{"formula": "C14H4Se12", "sg": "P21", "case": "on the lattice of C14H4S12", "xc": "mTASK", "CBM effective mass [m0]": 2.51}
{"formula": "tetragonal manganese(II) bromide (MnBr2)", "sg": "P4/nbm, No. 125", "xc": "LDA", "CBM effective mass [m0]": 0.88}
{"formula": "cubic lanthanum gallate", "xc": "vdW-DF-C09", "CBM effective mass [m0]": 0.57}
{"formula": "cubic La3Au3Sb4", "sg": "I-43d, No. 220", "xc": "r²SCAN+D4", "CBM effective mass [m0]": 0.30}
{"formula": "trigonal InGa2Al3As6", "sg": "P3m1, No. 156", "case": "+1.6% uniaxial strain along [11-20], other dimensions held", "xc": "PBEsol", "CBM effective mass [m0]": 0.07}
{"formula": "SrSn3Ti4O12", "sg": "Amm2", "xc": "PBEsol", "remark": "doubtful", "CBM effective mass [m0]": 1.13}
{"formula": "rhombohedral BaBi2Al2O7", "sg": "R32, No. 155", "xc": "r²SCAN", "CBM effective mass [m0]": 0.86}
{"formula": "triclinic BiTe2I4", "sg": "P-1, No. 2", "xc": "r²SCAN+D3(BJ)", "remark": "doubtful", "CBM effective mass [m0]": 1.49}
{"formula": "NaSrRhF6", "sg": "P312", "case": "+2.4% biaxial strain in the (0001) plane, other dimensions held", "xc": "TASK", "remark": "doubtful", "CBM effective mass [m0]": 6.68}
{"formula": "tetragonal SiGeS4", "sg": "I-4, No. 82", "case": "-2% biaxial strain in the (100) plane", "xc": "SCAN", "CBM effective mass [m0]": 0.94}
{"formula": "triclinic C20H17ClN2O4", "sg": "P1, No. 1", "xc": "MGGAC", "remark": "doubtful", "CBM effective mass [m0]": 5.69}
{"formula": "cubic NaLaCo4O8", "sg": "F-43m, No. 216", "xc": "PBEsol", "CBM effective mass [m0]": 1.18}